Computed values

Task: estimate the r2SCAN meta-GGA result for Ti₂AuC (P-3m1).
Answer: magnetic moment 0.00 μB/atom

Q: What does r2SCAN meta-GGA give for Ti₂Ge₂N (R-3m)?
A: The magnetic moment is 0.00 μB/atom.